Calculated properties

Compound & Symmetry & System & Functional & E(ε) − E(0) [meV atom⁻¹] & Applied uniaxial stress (σ > 0 for tension) [GPa] \\
\hline
In2Si2O7 & C2/m & +2% uniaxial strain along [001] & SOGGA & 2.049 & 2.925 \\